Computed values

[PBEsol] LaRuSn (C2/m), (001) surface, 19.9 Å film: density of states within about 0.2 eV of the Fermi level = 0.498 states/eV per atom
[PBEsol] rhombohedral Ba8 Cu1 Pd3 (R-3m), neutral vacancy on the palladium sublattice, 24-atom cell, chemical potentials of the pure elements: formation energy = 1.09 eV